First-principles data

A surface Ge atom (bonded to 3 Ge, and to W of the adsorbate; 0.5 Å below the adsorbate-free surface's top heavy atom) beside intact adsorbed WF6 on bare Ge(100) p(2×2) surface with tilted dimers (coverage 0.78 per nm²) was studied in r2SCAN ΔSCF on r2SCAN+rVV10 geometries (remark: its lab check passed, but had no case like this; partly dissociated, with a bond stretched by over 18%; a 3p hole stands in for the 3d one), where its BE(Ge 3d5/2) relative to E_vac of the surface prior to adsorption (single-line experimental calibration) equals 33.59 eV, its Ge 3d5/2 core-level shift with respect to the substrate line equals -0.21 eV, its initial-state component of the Ge 3d5/2 binding energy shift with respect to the substrate line equals -0.21 eV and its Ge 3d5/2 final-state shift vs. the substrate line equals 0.00 eV.